1. monoclinic zirconia, pair made of Mg on the Zr site and Ta on the Zr site (Mg_Zr–Ta_Zr), charge -1, atom: O with 1 Ta at 1.99 Å, 1 Zr at 2.06 Å and 1 Mg at 2.12 Å, 2.0 Å from the defect: HSE06 ΔSCF on r2SCAN geometries (remark: such values missed their lab check) O 1s core-level shift relative to the same site in the perfect crystal -0.28 eV, O 1s BE shift referenced to the mean over O sites in the pristine host -0.53 eV
2. clean (0001) surface of hexagonal La2O3, O atom (bonded to C; O-C 1.14 Å) of intact adsorbed Mo(CO)6, θ = 0.83 nm⁻²: r2SCAN ΔSCF on r2SCAN+rVV10 geometries (remark: not checked against measurements; a bond of the surface opens; a little less sure, as it converged slowly) ΔE_B(O 1s) vs. O bonded to C in gas-phase molybdenum hexacarbonyl -1.71 eV, final-state (screening) part of the O 1s shift (relative to O bonded to C in gaseous hexacarbonylmolybdenum) -0.93 eV
3. wurtzite aluminum nitride (space group P6_3mc), pair made of Hf on the Al site and O on the N site (Hf_Al–O_N), charge 0, atom: O with 3 Al at 1.79 to 2.03 Å and 1 Hf at 2.11 Å, part of the defect: PBEsol ΔSCF on r2SCAN geometries (remark: such values missed their lab check) O 1s core-level binding energy shift relative to substitutional O on the N site in charge state +1 -2.09 eV
4. underdense amorphous InGaZnO4 of density 4.75 g/cm³, O atom (of a hydroxyl; neighbours Zn at 1.98 Å (which has 4 O), Zn at 2.10 Å (3 O), In at 2.44 Å (5 O); H at 0.976 Å; 0.98 Å from the defect) at two interstitial H from a split H2 (charge 0; as one H on metal and a hydroxyl; the metals nearest to either H are In at 1.7 Å, Zn at 2.4 Å, Zn at 2.4 Å, In at 2.8 Å and Zn at 3.4 Å): HSE06 ΔSCF on r2SCAN geometries (remark: a learned potential made the glass; the structure isn't a minimum in HSE06) ΔBE(O 1s) relative to the O mean in the defect-free film 1.76 eV
5. SiO2 on Si0.5Ge0.5(001) strained to Si, O atom (bonded to 2 Si at 1.62 Å with an angle of 128°; 2.5 Å from the defect's centre; 3.6 Å into the amorphous SiO2 from the interface) at interstitial H (charge 0; spin moment 1 μB; 1.8 Å into the amorphous SiO2 from the interface) in a stack: HSE06 ΔSCF (remark: atoms' shifts narrowly missed their lab check; one small model of the interface; the alloy is an ordered stand-in; the mean of any spin-split line) change in the same atom's O 1s binding energy on introducing the defect 0.07 eV
6. monoclinic hafnium oxide, pair made of C on the O site and W on the Hf site (C_O–W_Hf), charge +2, on the O site with 3 Hf at 2.04 to 2.14 Å, atom: O with 1 C at 1.48 Å, 1 W at 2.14 Å and 2 Hf at 2.23 to 2.24 Å, 1.5 Å from the defect: r2SCAN ΔSCF (remark: such values missed their lab check) O 1s core-level shift relative to the same site in the perfect crystal 2.61 eV, O 1s BE shift referenced to the mean over O sites in the pristine host 2.37 eV, O 1s BE shift due to initial-state effects, relative to the same lattice site in the pristine bulk 2.78 eV, final-state contribution to the O 1s core-level shift relative to the same site in the perfect crystal -0.17 eV
7. amorphous phase of In-Ga-Zn-O with 1:3:6 cation stoichiometry, O atom (of a hydroxyl; neighbours Zn at 1.99 Å (which has 4 O), Zn at 2.01 Å (4 O), Zn at 2.04 Å (4 O); H at 0.971 Å; 0.97 Å from the defect) at interstitial H (charge +1; as a hydroxyl; nearest metals Zn at 2.5 Å, Zn at 2.5 Å, Zn at 2.6 Å, Ga at 3.1 Å and In at 3.6 Å): r2SCAN ΔSCF (remark: a learned potential made the glass; includes a lasting rearrangement of the glass; without the cell's charged background, about 0.2 eV higher per unit of positive charge) ΔBE(O 1s) relative to the O mean in the defect-free film 2.06 eV
8. a-InGaO (In:Ga = 3:1), O atom (of a hydroxyl; neighbours In at 2.21 Å (which has 5 O), In at 2.22 Å (4 O); H at 0.987 Å; 0.99 Å from the defect) at interstitial H (charge -1; as a hydroxyl; nearest metals In at 2.5 Å, In at 2.6 Å, In at 2.8 Å, In at 3.0 Å and In at 3.3 Å): HSE06 ΔSCF on r2SCAN geometries (remark: a learned potential made the glass; it may ionize in a larger cell; metals trap two of the electrons, and in HSE06 such forms are almost never as stable as charge +1; without the cell's charged background, about 0.2 eV higher per unit of positive charge) ΔBE(O 1s) relative to the O mean in the defect-free film 1.26 eV
9. a-InZnO (In:Zn = 1:3), O atom (neighbours Zn at 1.96 Å (which has 4 O), Zn at 1.97 Å (3 O), Zn at 2.06 Å (5 O), In at 2.18 Å (4 O); 2.49 Å from the defect) at an O vacancy holding one H (charge -1; as H on metal; the missing O was bonded to 1 In and 3 Zn; nearest metals In at 1.7 Å, Zn at 1.9 Å, Zn at 2.0 Å, Zn at 2.2 Å and Zn at 3.1 Å): HSE06 ΔSCF on r2SCAN geometries (remark: not checked against measurements; a learned potential made the glass; it may ionize in a larger cell; metals trap two of the electrons, and in HSE06 such forms are almost never as stable as charge +1; without the cell's charged background, about 0.2 eV higher per unit of positive charge) ΔBE(O 1s) relative to the O mean in the defect-free film -0.41 eV
10. Al2O3 on (0001) GaN, O atom (bonded to 3 Al at 1.73 to 1.90 Å; 4.3 Å from the defect's centre; 2.9 Å into the amorphous Al2O3 from the interface at the Ga face (0001) of GaN) at interstitial H (charge -1; 3.3 Å into the amorphous Al2O3 from the interface at the Ga face (0001) of GaN) in a stack: r2SCAN ΔSCF on HSE06 geometries (remark: atoms' shifts narrowly missed their lab check; one small model of the interface; the glass has partly ordered; includes a wider rearrangement of the stack) change in the same atom's O 1s binding energy on introducing the defect -0.08 eV
11. Al2O3/SiO2 on a (001)-oriented silicon substrate, O atom (bonded to 2 Si at 1.62 to 1.68 Å with an angle of 132°; 3.5 Å from the defect's centre; 0.8 Å into the amorphous SiO2 from the Si/SiO2 interface at the channel's upper face) at a Si dangling bond (backed by three Si) (charge -1; 0.2 Å into the Si from the Si/SiO2 interface at the channel's upper face) in a stack: r2SCAN ΔSCF on HSE06 geometries (remark: atoms' shifts narrowly missed their lab check; one small model of the interface) O 1s BE shift vs. the mean BE inside defect-free a-SiO2 on the channel's top surface -1.66 eV
12. a-InGaO (In:Ga = 1:2), O atom (of a hydroxyl; neighbours Ga at 1.85 Å (which has 4 O), In at 2.15 Å (6 O); H at 0.974 Å; 0.97 Å from the defect) at interstitial H (charge +1; as a hydroxyl; nearest metals Ga at 2.4 Å, In at 2.6 Å, In at 2.7 Å, In at 3.0 Å and Ga at 3.1 Å): HSE06 ΔSCF on r2SCAN geometries (remark: a learned potential made the glass; without the cell's charged background, about 0.2 eV higher per unit of positive charge) ΔBE(O 1s) relative to the O mean in the defect-free film 1.81 eV
13. bare W(110) surface, O atom (in CO; bonded to C, and to W of the surface; one of 2 alike) of the adsorbed product of the step Co(C5H5)(CO)* → Co(C5H5)* + CO* (earlier: CoCp(CO)2 dissociates at its bond to CO), θ = 0.88 nm⁻²: RPBE ΔSCF on r2SCAN+rVV10 geometries (remark: not checked against measurements; the product may have lower forms) ΔE_B(O 1s) + Φ(adsorbate-free surface), relative to gaseous (C5H5)Co(CO)2, O bonded to C -3.14 eV
14. SiO2 on GaN(1-100), O atom (bonded to 1 Si at 1.60 Å and 1 Ga at 1.84 Å with an angle of 129°; 2.9 Å from the defect's centre; 1.0 Å into the amorphous SiO2 from the interface) at an N vacancy (charge -1; 0.6 Å into the GaN from the interface) in a stack: r2SCAN ΔSCF on HSE06 geometries (remark: atoms' shifts narrowly missed their lab check; one small model of the interface) change in the same atom's O 1s binding energy on introducing the defect -0.72 eV
15. Al2O3 on InGaZnO4 (both amorphous), O atom (bonded to 1 Al at 1.79 Å, 1 Ga at 1.80 Å and 1 In at 2.23 Å; 2.4 Å from the defect's centre; 0.4 Å into the amorphous InGaZnO4 from the interface) at an O vacancy (charge +2; 0.2 Å into the amorphous InGaZnO4 from the interface) in a stack: HSE06 ΔSCF (remark: atoms' shifts narrowly missed their lab check; one small model of the interface; includes a wider rearrangement of the stack; not converged with the cell's size) O 1s XPS peak shift toward higher binding energy from the average position inside the amorphous InGaZnO4 before the defect is introduced 0.87 eV
16. amorphous SiO2 with a monoclinic HfO2(001) overlayer, O atom (bonded to 3 Hf at 2.01 to 2.09 Å; 2.4 Å from the defect's centre; 3.3 Å into the monoclinic HfO2 from the interface) at an O vacancy (charge 0; 2.5 Å into the monoclinic HfO2 from the interface) in a stack: PBEsol ΔSCF on HSE06 geometries (remark: atoms' shifts narrowly missed their lab check; one small model of the interface) change in the same atom's O 1s binding energy on introducing the defect 0.03 eV, contribution of initial-state effects to the oxygen 1s XPS shift compared with the same atom without the defect 0.14 eV, final-state contribution to the O 1s core-level shift relative to the same atom without the defect -0.11 eV
17. amorphous In-Zn oxide (In:Zn = 1:2), O atom (neighbours Zn at 1.90 Å (which has 5 O), Zn at 1.99 Å (5 O), In at 2.12 Å (6 O), In at 2.27 Å (5 O)), defect-free, quenched sample 7: LAK ΔSCF on r2SCAN geometries (remark: not checked against measurements; a learned potential made the glass) ΔBE(O 1s) relative to the O mean in the defect-free film 0.00 eV
18. Al2O3 on SiO2 (both amorphous), O atom (bonded to 3 Al at 1.72 to 1.91 Å; 2.6 Å from the defect's centre; 5.3 Å into the amorphous Al2O3 from the interface) at an O vacancy (charge +2; 5.2 Å into the amorphous Al2O3 from the interface) in a stack: PBEsol ΔSCF on HSE06 geometries (remark: atoms' shifts narrowly missed their lab check; one small model of the interface; includes a wider rearrangement of the stack) change in the same atom's O 1s binding energy on introducing the defect 0.48 eV, contribution of initial-state effects to the oxygen 1s XPS shift compared with the same atom without the defect 0.43 eV, final-state contribution to the O 1s core-level shift relative to the same atom without the defect 0.05 eV
19. Al2O3/4H-SiC(0001) stack, O atom (bonded to 1 Si at 1.70 Å and 2 Al at 1.90 to 1.96 Å; 2.7 Å from the defect's centre; 0.8 Å into the amorphous Al2O3 from the interface at the Si face (0001) of 4H-SiC) at interstitial H (charge -1; 2.8 Å into the amorphous Al2O3 from the interface at the Si face (0001) of 4H-SiC) in a stack: PBEsol ΔSCF on HSE06 geometries (remark: atoms' shifts narrowly missed their lab check; one small model of the interface; includes a wider rearrangement of the stack; atoms move off their sites) O 1s XPS peak shift toward higher binding energy from the average position inside the amorphous Al2O3 before the defect is introduced -0.60 eV, initial-state contribution to the O 1s core-level shift relative to the mean line position inside defect-free amorphous Al2O3 -0.11 eV, final-state relaxation component of the oxygen 1s photoemission shift from the average line inside the amorphous Al2O3 before the defect is introduced -0.49 eV
20. rhombohedral lanthanum aluminate (space group R-3c), pair made of Si on the Al site and a missing La atom (Si_Al–v_La), charge -2, atom: O with 2 Al at 1.85 to 1.86 Å and 3 La at 2.59 to 2.67 Å, 2.7 Å from the defect: r2SCAN ΔSCF (remark: such values missed their lab check) ΔE_B(O 1s) relative to the perfect crystal -0.47 eV, O 1s BE shift due to initial-state effects, relative to the perfect lattice -0.58 eV, final-state term of the O 1s CLS (referenced to the defect-free bulk) 0.11 eV
21. Al2O3 on In3GaZn2O8 (both amorphous), O atom (bonded to 1 Zn at 1.84 Å, 1 Ga at 1.86 Å and 1 In at 2.17 Å; 3.8 Å from the defect's centre; 1.8 Å into the amorphous In3GaZn2O8 from the interface) at an In vacancy with added 2 H (charge -1; 2.0 Å into the amorphous In3GaZn2O8 from the interface) in a stack: r2SCAN ΔSCF on HSE06 geometries (remark: atoms' shifts narrowly missed their lab check; one small model of the interface) change in the same atom's O 1s binding energy on introducing the defect -0.23 eV
22. amorphous ZrO2 on amorphous Al2O3, O atom (bonded to 3 Zr at 2.09 to 2.21 Å; 2.5 Å from the defect's centre; 2.7 Å into the amorphous ZrO2 from the interface) at an O vacancy (charge -2; 4.2 Å into the amorphous ZrO2 from the interface) in a stack: PBEsol ΔSCF on HSE06 geometries (remark: atoms' shifts narrowly missed their lab check; one small model of the interface) change in the same atom's O 1s binding energy on introducing the defect -0.35 eV, contribution of initial-state effects to the oxygen 1s XPS shift compared with the same atom without the defect -0.15 eV, final-state contribution to the O 1s core-level shift relative to the same atom without the defect -0.20 eV
23. hydroxylated anatase TiO2(001) surface (4.7 terminal OH/nm²), O atom (bonded to C and Si; accepting an H bond from O) of intact adsorbed Si(nPr)(OMe)3, θ = 0.78 nm⁻²: r2SCAN ΔSCF on r2SCAN+rVV10 geometries (remark: not checked against measurements; the real surface's full reconstruction is left out) core-level O 1s binding-energy shift (relative to O bonded to C and Si in gaseous Si(nPr)(OMe)3) -0.12 eV, initial-state part of the O 1s shift (relative to O bonded to C and Si in gaseous Si(nPr)(OMe)3) 1.24 eV, final-state (screening) part of the O 1s shift (relative to O bonded to C and Si in gaseous Si(nPr)(OMe)3) -1.36 eV
24. amorphous SiO2 on monolayer MoS2, O atom (bonded to 1 H at 1.38 Å and 1 Si at 1.55 Å with an angle of 134°; 0.0 Å from the defect's centre; 1.5 Å into the amorphous SiO2 from the interface) at an O dangling bond (backed by one Si) (charge -1; 1.5 Å into the amorphous SiO2 from the interface) in a stack: r2SCAN ΔSCF on HSE06+D3(BJ) geometries (remark: atoms' shifts narrowly missed their lab check; one small model of the interface) change in the same atom's O 1s binding energy on introducing the defect -4.68 eV
25. amorphous Ga-Zn oxide (Ga:Zn = 1:2), O atom (of a hydroxyl; neighbours Zn at 2.06 Å (which has 4 O), Zn at 2.08 Å (4 O), Zn at 2.08 Å (4 O); H at 0.968 Å; 0.97 Å from the defect) at interstitial H (charge -1; as a hydroxyl; nearest metals Zn at 2.4 Å, Zn at 2.6 Å, Zn at 2.6 Å, Zn at 2.6 Å and Zn at 2.7 Å): LAK ΔSCF on r2SCAN geometries (remark: a learned potential made the glass; metals trap two of the electrons, and in HSE06 such forms are almost never as stable as charge +1; includes a lasting rearrangement of the glass; without the cell's charged background, about 0.2 eV higher per unit of positive charge) ΔBE(O 1s) relative to the O mean in the defect-free film 1.08 eV
26. Si3N4(10-10) (β phase, NH2: 4.5 nm⁻², NH: 4.5 nm⁻²), O atom (in O2; bonded to O, and to Si of the surface; accepting an H bond from N) of reacted O3 (split into H2NO (with NH2 from the slab, with no bond to the surface) and O2 (on Si)), θ = 0.76 nm⁻²: PBEsol ΔSCF on r2SCAN+rVV10 geometries (remark: not checked against measurements; other products may be lower; less sure, as electrons probably drifted into a level that the hole pulls down) O 1s core-level shift (CLS) from O bonded to O in the free O3 molecule -4.79 eV
27. β-Ga2O3 (space group C2/m), S on O's site next to a vacancy of Ga, charge -3, on the Ga site with 4 O at 1.84 to 1.87 Å, the Ga site with 4 O at 1.84 to 1.87 Å, the Ga site with 4 O at 1.84 to 1.87 Å and the O site with 3 Ga at 1.84 to 1.94 Å, atom: O with 3 Ga at 1.89 to 1.93 Å, 2.0 Å from the defect: r2SCAN ΔSCF (remark: such values missed their lab check) O 1s core-level shift relative to the same site in the perfect crystal -2.01 eV, O 1s BE shift referenced to the mean over O sites in the pristine host -1.91 eV, O 1s BE shift due to initial-state effects, relative to the same lattice site in the pristine bulk -2.09 eV, final-state contribution to the O 1s core-level shift relative to the same site in the perfect crystal 0.08 eV
28. amorphous phase of In-Ga-Zn-O with 1:4:1 cation stoichiometry, O atom (neighbours Ga at 1.86 Å (which has 5 O), Ga at 1.87 Å (5 O), Ga at 1.94 Å (5 O); 2.64 Å from the defect) at an O vacancy (charge 0; the missing O was bonded to 1 In, 1 Ga and 1 Zn; nearest metals In at 2.3 Å, Zn at 2.3 Å, Ga at 2.6 Å, Ga at 2.6 Å and Zn at 3.2 Å): LAK ΔSCF on r2SCAN geometries (remark: not checked against measurements; a learned potential made the glass; it may ionize in a larger cell; includes a lasting rearrangement of the glass) ΔBE(O 1s) relative to the O mean in the defect-free film -0.76 eV
29. amorphous phase of In-Ga-Zn-O with 1:1:2 cation stoichiometry, hydroxyl's O at interstitial H (charge +1): r2SCAN ΔSCF (remark: a learned potential made the glass; without the cell's charged background, about 0.2 eV higher per unit of positive charge; some sites include a lasting rearrangement of the glass) ΔE_B(O 1s) relative to the O average in the defect-free film (mean of 34 sites) 1.53 eV, ΔBE(O 1s) relative to the O mean in the defect-free film (min of 34 sites) 0.78 eV, shift in O 1s core-electron binding energy (ΔCEBE) from the O average of the film without defects, maximum of 34 sites 2.36 eV, O 1s core-level binding energy shift relative to the O average in the defect-free film, averaged over the 7 sites bonded to 2 In and 1 Zn 1.48 eV, O 1s core-level binding energy shift relative to the O average in the defect-free film, averaged over the 3 sites bonded to 1 In and 1 Ga 1.45 eV
30. amorphous phase of In-Ga-Zn-O with 1:2:1 cation stoichiometry, O atom (neighbours Ga at 1.83 Å (which has 4 O), Ga at 1.85 Å (5 O), Zn at 1.97 Å (4 O), Ga at 2.31 Å (4 O); 3.03 Å from the defect) at an O vacancy (charge 0; the missing O was bonded to 1 In and 2 Ga; nearest metals Ga at 1.5 Å, Ga at 1.6 Å, In at 2.3 Å, Zn at 2.9 Å and Zn at 2.9 Å): r2SCAN ΔSCF (remark: not checked against measurements; a learned potential made the glass) ΔBE(O 1s) relative to the O mean in the defect-free film -0.04 eV
31. SiO2 on InGaZnO4 (both amorphous, model 2), O atom (bonded to 2 Si at 1.64 to 1.65 Å with an angle of 113°; 3.2 Å from the defect's centre; 5.2 Å into the amorphous SiO2 from the interface) at an O vacancy with added H (charge +1; 5.7 Å into the amorphous SiO2 from the interface) in a stack: HSE06 ΔSCF (remark: atoms' shifts narrowly missed their lab check; one small model of the interface) change in the same atom's O 1s binding energy on introducing the defect 0.79 eV
32. bixbyite indium oxide, pair made of Ga on the In site and Hf on the In site (Ga_In–Hf_In), charge +1, on the In site with 6 O at 2.18 Å and the In site with 6 O at 2.13 to 2.23 Å, atom: O with 1 Hf at 2.06 Å, 1 Ga at 2.13 Å and 2 In at 2.28 to 2.29 Å, 2.1 Å from the defect: HSE06 ΔSCF on r2SCAN geometries (remark: such values missed their lab check) ΔE_B(O 1s) relative to the perfect crystal 0.41 eV